| compound | symmetry | system | method | remark | result |
|---|---|---|---|---|---|
| Sn3CuNi2 | R-3c | on the lattice of Sn3CuAg2 | WC | - | density of states within about 0.4 eV of the Fermi level 0.646 states/eV per atom |
| triclinic C10H6Br2AuI4N2 | P-1 | - | rVV10 | doubtful: the average over energy may be far from the value at the Fermi level itself, and can even change the other way | density of states within about 0.4 eV of the Fermi level 0.113 states/eV per atom |
| orthorhombic Ta3W2Ru | Cmmm | - | optB88-vdW | - | density of states within about 0.4 eV of the Fermi level 0.512 states/eV per atom |
| triclinic C12H12Cl4AuN2 | P-1 | - | HSE06+D3(BJ) | doubtful: a missing or small moment may come from starting with too little spin, or none | density of states within about 0.4 eV of the Fermi level 0.087 states/eV per atom |
| trigonal Sc3Pd2Cu | P-3m1 | fixed Sc3Au2Cu cell | HISS | - | density of states within about 0.4 eV of the Fermi level 0.528 states/eV per atom |
| rhombohedral ordered CuS0.5Te0.5 | R3m | P = 4.5 GPa | DFT (PBEsol) | - | density of states within about 0.4 eV of the Fermi level 0.625 states/eV per atom |
| Ta2Mo9 | C2/m | - | DFT (PBEsol) | - | density of states within about 0.4 eV of the Fermi level 0.524 states/eV per atom |
| rhombohedral Yb6TaO12 | R-3 | - | r2SCAN meta-GGA | - | density of states within about 0.4 eV of the Fermi level 0.485 states/eV per atom |
| tetragonal BaFeO2H | P4/mmm | 120° spiral magnetic order | DFT-LDA | - | density of states within about 0.4 eV of the Fermi level 0.366 states/eV per atom; largest spin moment on one atom 2.393 μB |
| hexagonal CaLaScCu6 | P6/mmm | - | DFT (PBEsol) | - | density of states within about 0.4 eV of the Fermi level 0.616 states/eV per atom |
| Fe2Rh8Zn2SnPb3 | I4/mmm | +1.6% uniaxial strain along [001] | HSE06 hybrid DFT | doubtful: the run may have ended in a false, metastable or unconverged electronic or spin state | density of states within about 0.4 eV of the Fermi level 0.303 states/eV per atom; spin polarisation near the Fermi level -31.07 %; largest spin moment on one atom 3.639 μB |
| tetragonal YHfZr6Cu4 | I4mm | - | r²SCAN+SOC | - | density of states within about 0.4 eV of the Fermi level 0.664 states/eV per atom |